process e⁻ + Sc(OH)₂ → Sc(OH)⁻ + OH (DEA, gas phase)
functional: CCSD(T)//ωB97X-D3(BJ)
remark: not checked against measurements
thermodynamic threshold energy at 0 K: 4.76 eV

gas-phase dissociative electron attachment e⁻ + Ta(NtBu)(OH) → Ta(NtBu) + OH⁻
functional: B2GP-PLYP-D3(BJ)//ωB97X-D3(BJ)
remark: not checked against measurements
thermodynamic threshold energy at 0 K: 3.33 eV

fragmentation of a free In(AsH₃) molecule into AsH₃⁺ + In⁻ by inelastic electron scattering
functional: PBE0-D3(BJ)//ωB97X-D3(BJ)
remark: not checked against measurements; an atom's spin-orbit lowering may be too small
thermodynamic threshold energy at 0 K: 9.43 eV

gas-phase dissociative ionization e⁻ + AlMe2(CF3) → AlMe(CF3) + CH3⁺ + 2 e⁻
functional: CCSD(T)//ωB97X-D3(BJ)
remark: not checked against measurements
thermodynamic threshold energy at 0 K: 13.39 eV

Cl⁻ + CoF⁺ ion-pair channel of gas-phase CoFCl under electron impact
functional: PBE0-D3(BJ)//ωB97X-D3(BJ)
remark: not checked against measurements
thermodynamic threshold energy at 0 K: 9.48 eV

gas-phase dissociative ionization e⁻ + AsH2(OtBu) → AsH2 + OtBu⁺ (rearranged) + 2 e⁻
functional: CCSD(T)//ωB97X-D3(BJ)
remark: not checked against measurements
thermodynamic threshold energy at 0 K: 8.79 eV

reaction As(NH₂)₃(g) + e⁻ → As(NH₂)₂(g) + NH₂⁻(g)
functional: r2SCAN-D4//ωB97X-D3(BJ)
remark: not checked against measurements
thermodynamic threshold energy at 0 K: 2.27 eV

gas-phase ion-pair formation e⁻ + TiEt → Ti⁺ + C2H5⁻ + e⁻
functional: B2GP-PLYP-D3(BJ)//ωB97X-D3(BJ)
remark: not checked against measurements
thermodynamic threshold energy at 0 K: 8.90 eV

gas-phase dissociative electron attachment e⁻ + Cu(OH)(dmap) → Cu(OH)⁻ + dmap, dmap: 1-dimethylamino-2-propoxo
functional: r2SCAN-D4//ωB97X-D3(BJ)
remark: not checked against measurements
thermodynamic threshold energy at 0 K: 2.22 eV

gas-phase dissociative electron attachment e⁻ + Zn(CH2SiMe3)Cl → ZnCl⁻ + CH2SiMe3
functional: B2GP-PLYP-D3(BJ)//ωB97X-D3(BJ)
remark: not checked against measurements
thermodynamic threshold energy at 0 K: 1.12 eV

the gas-phase dissociative ionization e⁻ + GaCl(OH)2 → GaCl(OH)⁺ + OH + 2 e⁻
functional: PBE0-D3(BJ)//ωB97X-D3(BJ)
remark: not checked against measurements
thermodynamic threshold energy at 0 K: 12.12 eV

gas-phase dissociative ionization e⁻ + Mg(EtCp)2 → Mg(EtCp) + EtCp⁺ + 2 e⁻
functional: ωB97M-V//ωB97X-D3(BJ)
remark: not checked against measurements; a ground state's spin is unsure
thermodynamic threshold energy at 0 K: 11.44 eV

dissociative ionization of gaseous Pb(OH) by electron impact yielding Pb⁺ + OH + 2 e⁻
functional: ωB97M-V//ωB97X-D3(BJ)
remark: not checked against measurements
thermodynamic threshold energy at 0 K: 9.76 eV

gas-phase dissociative electron attachment e⁻ + MeNH2 → CH2NH2 + H⁻, parent molecule: methylamine
functional: CCSD(T)//ωB97X-D3(BJ)
remark: not checked against measurements
thermodynamic threshold energy at 0 K: 3.22 eV

the gas-phase ion-pair formation e⁻ + GeMe3(NEt2) → GeMe2(NEt2)⁺ + CH3⁻ + e⁻
functional: PBE0-D3(BJ)//ωB97X-D3(BJ)
remark: not checked against measurements
thermodynamic threshold energy at 0 K: 8.81 eV

the gas-phase dissociative electron attachment e⁻ + Ta(vinyl)Cl4 → TaCl4⁻ + C2H3
functional: B2GP-PLYP-D3(BJ)//ωB97X-D3(BJ)
remark: not checked against measurements; a ground state's spin is unsure
thermodynamic threshold energy at 0 K: 1.13 eV

the gas-phase dissociative electron attachment e⁻ + BH2(tBu) → BH2⁻ + tBu
functional: CCSD(T)//ωB97X-D3(BJ)
remark: not checked against measurements; a ground state's spin is unsure
thermodynamic threshold energy at 0 K: 3.84 eV

electron-impact cracking of SbO₂Br gas to SbO₂⁺ + Br + 2e⁻
functional: CCSD(T)//ωB97X-D3(BJ)
remark: not checked against measurements; a ground state's spin is unsure
thermodynamic threshold energy at 0 K: 12.39 eV

the gas-phase dissociative ionization e⁻ + HfCp2Cl2 → HfCp2Cl⁺ + Cl + 2 e⁻
functional: B2GP-PLYP-D3(BJ)//ωB97X-D3(BJ)
remark: not checked against measurements
thermodynamic threshold energy at 0 K: 10.58 eV

gas-phase negative ion formation via e⁻ + ReO₂F₂ → ReOF₂⁻ + O
functional: CCSD(T)//ωB97X-D3(BJ)
remark: not checked against measurements; a large triples correction; a ground state's spin is unsure
thermodynamic threshold energy at 0 K: 3.98 eV

the gas-phase dissociative electron attachment e⁻ + V(O)Me → VO + CH3⁻
functional: r2SCAN-D4//ωB97X-D3(BJ)
remark: not checked against measurements
thermodynamic threshold energy at 0 K: 2.32 eV

gas-phase dissociative electron attachment e⁻ + Ir(C5Me5)(CO)2 → Ir(C5Me5)(CO)⁻ + CO
functional: ωB97M-V//ωB97X-D3(BJ)
remark: not checked against measurements
thermodynamic threshold energy at 0 K: 1.48 eV

the gas-phase dissociative ionization e⁻ + MnO(OH) → MnO + OH⁺ + 2 e⁻
functional: CCSD(T)//ωB97X-D3(BJ)
remark: not checked against measurements
thermodynamic threshold energy at 0 K: 16.66 eV

process e⁻ + Sn(NH₂)₄ → Sn(NH₂)₃⁻ + NH₂ (DEA, gas phase)
functional: CCSD(T)//ωB97X-D3(BJ)
remark: not checked against measurements
thermodynamic threshold energy at 0 K: 1.13 eV

gas-phase dissociative ionization e⁻ + AuMe(PF3) → AuMe + PF3⁺ + 2 e⁻
functional: r2SCAN-D4//ωB97X-D3(BJ)
remark: not checked against measurements
thermodynamic threshold energy at 0 K: 12.63 eV

loss of Cl⁻ from CClI₂ on gas-phase electron attachment to leave neutral CI₂
functional: B2GP-PLYP-D3(BJ)//ωB97X-D3(BJ)
remark: not checked against measurements
thermodynamic threshold energy at 0 K: -0.40 eV

gas-phase dissociative ionization e⁻ + Cu(PMe3) → Cu⁺ + PMe3 + 2 e⁻
functional: ωB97M-V//ωB97X-D3(BJ)
remark: not checked against measurements
thermodynamic threshold energy at 0 K: 8.48 eV

electron-induced heterolytic dissociation Mo(C₄H₆)(CO)₂ → Mo(C₄H₆)(CO)⁻ + CO⁺ in the gas phase, ligand: butadiene
functional: PBE0-D3(BJ)//ωB97X-D3(BJ)
remark: not checked against measurements; a ground state's spin is unsure
thermodynamic threshold energy at 0 K: 15.21 eV

the gas-phase dissociative ionization e⁻ + IrH2F2 → IrHF2 + H⁺ + 2 e⁻
functional: B2GP-PLYP-D3(BJ)//ωB97X-D3(BJ)
remark: not checked against measurements
thermodynamic threshold energy at 0 K: 16.08 eV

F⁻ + BBr⁺ ion-pair channel of gas-phase BFBr under electron impact
functional: B2GP-PLYP-D3(BJ)//ωB97X-D3(BJ)
remark: not checked against measurements
thermodynamic threshold energy at 0 K: 11.69 eV

gas-phase ion-pair formation e⁻ + ZrF4(NCMe) → ZrF3(NCMe)⁺ + F⁻ + e⁻, NCMe: acetonitrile
functional: B2GP-PLYP-D3(BJ)//ωB97X-D3(BJ)
remark: not checked against measurements
thermodynamic threshold energy at 0 K: 8.93 eV

gas-phase dissociative ionization e⁻ + RhMe(CO)2 → RhMe(CO) + CO⁺ + 2 e⁻
functional: PBE0-D3(BJ)//ωB97X-D3(BJ)
remark: not checked against measurements
thermodynamic threshold energy at 0 K: 15.58 eV